DFT results

Q: What does PBEsol give for a (10-11)-cut slab of Fe3AlGe (thickness t ≈ 8 Å (ordered-cell indices))?
A: The net magnetization is 0.96 μB per atom.